Simulation summary

Crystal	Symmetry	Functional	Remark	Heat of formation [eV atom⁻¹]
Al2Se2Te	R-3m	LDA	doubtful: it includes the strain energy of another functional's geometry	-0.64
SnGeSi2O8	Imm2	MS2	doubtful: it includes the strain energy of another functional's geometry	-2.09
Ga3AlN3P	P3m1	MACE-MPA-0 (machine-learned potential)	-	-0.55
IrNiSi4	R-3m	r²SCAN	doubtful: it includes the strain energy of another functional's geometry	-0.44
B4N3Sb	P-6m2	PET-MAD-S 1.6+D3(BJ) (machine-learned potential)	doubtful: it relaxed to a cell whose proportions differ from the given one's by over 8%	1.19
Eu3O2S	P-3m1	MACE-MPA-0 (machine-learned potential)	-	-2.58
MnAsTe3	C2/m	rev-vdW-DF2	-	-0.03
La2ScAlS6	P4/mmm	r²SCAN	-	-1.86
Rb2ThF6	P-62m	SevenNet-0 (machine-learned potential)	-	-3.58
BaSrTi2O6	Amm2	r2SCAN+rVV10	doubtful: it includes the strain energy of another functional's geometry	-3.53
Pd3Au3Sn2	R-3m	MACE-MPA-0 (machine-learned potential)	-	-0.27
La2YTiO6	P3m1	SevenNet-l3i5 (machine-learned potential)	-	-3.15
Ba2PdHgO4	P4/mmm	GGA-PBE	doubtful: it includes the strain energy of another functional's geometry	-1.51
HfV2Au4Si4	Immm	GGA-PBE	-	-0.15
HgGaTe2	P-6m2	vdW-DF	doubtful: it includes the strain energy of another functional's geometry	-0.08
Ta4WCN4	P3m1	PET-OMat-S (machine-learned potential)	-	-0.86